Calculated properties

Fr3IO5 (Cmcm) / r2SCAN / volume 23.4 A^3/atom
SrCo3B2 (P6/mmm) / r2SCAN / reflectance at 450 nm 43 % / reflectance at 550 nm 45 % / reflectance at 633 nm 46 % / reflectance at 650 nm 47 %
Mg6ZnCrO8 (P4/mmm) / r²SCAN+U / first-neighbor distance r(Cr–O) 2.10 Å / first-neighbor distance r(Mg–O) 2.10 Å / first-neighbor distance r(Zn–O) 2.11 Å
Ag3PdF7 (Cm) / r2SCAN / first-order pressure coefficient of the electronic gap -17.6 meV/GPa / calculated volumetric deformation potential of the energy gap 0.89 eV / calculated volume deformation potential of the minimum direct band gap 0.65 eV / K 50.7 GPa
Ti3CuZn2 (P4/mmm) / r2SCAN / wavelength of the dip in reflectivity 550 nm / reflectance at the dip 47 %
Rh6PdPt (P4/mmm) / r2SCAN / real part of the dielectric constant at a wavelength of 633 nm -34 / imaginary dielectric function ε_2(633 nm) 30
C10H10N2O4 (P-1) / HSE06 / calculated bandgap energy 3.94 eV
KSrP (Pnma) / r²SCAN+rVV10 / density-of-states mass of conduction electrons 0.26 m0 / effective DOS N_c (T = 300 K) 3.4e+18 cm^-3 / splitting between the lowest and second-lowest conduction bands 0.28 eV / hole effective mass 5.9 m0 / m_dh* 8.8 m0 / effective density of states in the valence band at room temperature 6.5e+20 cm^-3
potassium tetrafluoroberyllate (Pnma) / r2SCAN / incompressibility 36 GPa
Ca4InGe3 (Pmm2) / r2SCAN / number of electrons in occupied 5s states per In atom 1.4 / occupied In 5s band centre relative to E_F -5.52 eV / number of electrons in occupied 5p states per In atom 2.9 / occupied In 5p band centre relative to E_F -1.90 eV / number of electrons in occupied 4s states per Ge atom 1.6 / occupied Ge 4s band centre relative to E_F -8.40 eV
KBi(C2O4)2·5H2O (Fdd2) / r²SCAN+rVV10 / number of electrons in occupied 1s states per H atom 0.4 / centroid of the occupied H 1s PDOS (E_VBM = 0) -6.93 eV / number of electrons in occupied 2p states per C atom 1.9 / centroid of the occupied C 2p PDOS (E_VBM = 0) -6.94 eV / number of electrons in occupied 2p states per O atom 4.8 / centroid of the occupied O 2p PDOS (E_VBM = 0) -3.82 eV
TaIrAl2 (P4/mmm) / r2SCAN / ρ × λ (worst axis) 16.8 ×10⁻¹⁶ Ω m²
PtCrO4 (I41md) / r2SCAN / Pt 5d partial density of states at the Fermi level per eV per Pt atom 0.27 / Cr 3d partial density of states at the Fermi level per eV per Cr atom 0.61 / O 2p partial density of states at the Fermi level per eV per O atom 0.23
Ta4NiSi (I422) / r2SCAN / ⟨ε_2^inter⟩ (800–2500 nm) 46
Zr2SiSb3 (P-4m2) / r2SCAN / formation energy from the elements -0.63 eV/atom
BiCd2O2(AsO4) (Cmc21) / r2SCAN / C11 145 GPa / C12 29.6 GPa / C13 68.1 GPa / C22 69.0 GPa / C23 52.7 GPa / C33 192 GPa